DFT results

formula & case & method & remark & core-level O 1s binding energy (from the vacuum level of the adsorbate-free surface, calibrated to one measured line) [eV] & core-level O 1s binding-energy shift (relative to the substrate's own line) [eV] \\
\hline
amorphous SiO$_2$ with 4.1 OH groups/nm² & surface O atom (bonded to H and Si, and to Hf of the adsorbate; donating an H bond to O; 1.2 Å below the adsorbate-free surface's top heavy atom; one of 2 alike) beside intact adsorbed HfBr4, areal coverage of 0.69 per square nanometer & HSE06 ΔSCF on r²SCAN+rVV10 geometries & its lab check passed, but had no case like this; one small patch, and a learned potential made the glass; the surface is metastable, as it has a lower form & 539.12 & 0.95 \\